Calculations on Sc substituting for Hf in a sheet of HfZrS2Te2 (1 in 6) with r²SCAN yield a substitution energy E_sub of -0.37 eV.

Calculations on neutral interstitial F (Fᵢ) in Ga₃Al₂BAs₆ in P3m1 (48-atom supercell) with r²SCAN (remark: doubtful) yield a net spin magnetisation per cell of 0.334 Bohr magnetons and a largest local magnetic moment (spin contribution) of 0.144 Bohr magnetons.

With r²SCAN, we obtain for a neutral I vacancy (V_I) in AgCu₂I₄ in P4̄2m (28-atom supercell) an average outward relaxation of the first-neighbor shell around the defect of 0.800 angstrom and a max. displacement of host atoms of 0.824 angstrom.

With LDA, we obtain for Mg₇Zn in P6̄m2 (remark: doubtful) a N(E) within ~0.4 eV of EF of 0.340 states/eV per atom.

With LDA, we obtain for W replacing Mg (W_Mg) in wurtzite magnesium telluride (substitution level 1/36) a net spin magnetisation per cell of 3.996 Bohr magnetons and a largest local magnetic moment (spin contribution) of 2.389 Bohr magnetons.

Calculations on GdSbO4 in P2/c with optB86b-vdW+U+SOC yield a total magnetic moment per atom of 1.16 Bohr magnetons per atom.

Calculations on TiMoAl4 in I-4m2 with HSE yield a N(E) within ~0.4 eV of EF of 0.350 states/eV per atom.

Calculations on MgZr₅Zn₄ in P4/mmm with GGA-PBEsol yield a lowest q = 0 optical phonon frequency ν_opt (minus sign if imaginary) of 63.46 cm^-1.

Calculations on a neutral Cu vacancy (V_Cu) in TiCuAl₂ in P1 (vs. pure elements, 36 atoms/cell) with OFR2 (remark: doubtful: it includes the strain energy of another functional's geometry) yield an energy of formation of 1.23 eV.

With HSE12s, we obtain for the (101̄1) Ta₂Mo₅ surface in R3̄m (thickness t = 7.6 Å) a computed bandgap of 0.00 eV.

With optB88-vdW, we obtain for AgHgSI in Pmma (remark: doubtful: it relaxed to a cell whose proportions differ from the given one's by over 8%) a formation energy per atom of -0.56 eV/atom.

Calculations on Y₂CoGa₂ in C2/m with optPBE-vdW (remark: doubtful: it includes the strain energy of another functional's geometry) yield a formation energy per atom of -0.55 eV/atom.

Calculations on a neutral O vacancy (V_O) (site 4 of 4) in SrGa₄O₇ in Pmn2₁ (vs. pure elements, 48 atoms/cell) with LDA (remark: doubtful: it includes the strain energy of another functional's geometry) yield an energy of formation of 4.84 eV.

Calculations on TiZnIn₂ in P4/mmm with r²SCAN yield a unit-cell edge length a of 4.242 angstrom and a c of 4.124 angstrom.

Calculations on zinc gallium oxide spinel with BLYP (remark: doubtful: it includes the strain energy of another functional's geometry) yield a formation energy per atom of -1.86 eV/atom.

Calculations on Nb replacing Sc (Nb_Sc) in YScPt₂ in Fm3̄m (substitution level 1/8) with SCAN+rVV10 yield a N(E) within ~0.4 eV of EF of 0.550 states/eV per atom.

Calculations on LaLiIn₅ in P4/mmm with optPBE-vdW yield a computed bandgap of 0.00 eV.

With GGA-PBEsol, we obtain for InPS in P2₁/m a unit-cell edge length a of 3.914 angstrom, a unit-cell parameter b of 3.669 angstrom, a c of 8.354 angstrom, a density of 4.934 g/cm³, a mean nearest-neighbour (NN) spacing of 2.502 angstrom and an average bond length from P to its 3 closest atoms of 2.410 angstrom.

Calculations on the (110) surface of MgLa2N2 in I4/mmm (10.6 Å film) with HSE yield a computed bandgap of 0.00 eV.

With GGA-PBEsol, we obtain for neutral interstitial Li (Liᵢ) in Fr₂KAgF₆ in Fm3̄m (vs. pure elements, 30 atoms/cell) an energy of formation of -3.58 eV.

Calculations on SrCaAu₃Ag in C2 with vdW-DF (remark: doubtful: it includes the strain energy of another functional's geometry) yield a formation energy per atom of -0.69 eV/atom.

With HSE, we obtain for a neutral Nb vacancy (V_Nb) (15-fold site) in Nb₆CP₂ in C2/m (27-atom supercell) a N(E) within ~0.4 eV of EF of 0.336 states/eV per atom.

Calculations on the (100) TaMo surface in P4/nmm (thickness t = 6.4 Å) with r²SCAN yield a work function Φ of 3.92 eV.

Calculations on Mg2Hf2Pt3 in R-3m with GGA-PBEsol yield a lowest q = 0 optical phonon frequency ν_opt (minus sign if imaginary) of 70.93 cm^-1.